{"formula": "α-cristobalite SiO2(101) with 4.9 single silanols per nm²", "case": "Cl atom (bonded to Zn; accepting an H bond from O; one of 2 alike) of intact adsorbed ZnCl2, coverage 0.61 per nm²", "xc": "HSE06 ΔSCF on r2SCAN+rVV10 geometries", "remark": "not checked against measurements", "EB(Cl 2p3/2) − EB(Cl 2p3/2, Cl bonded to Zn in ZnCl2 gas) [eV]": -1.74}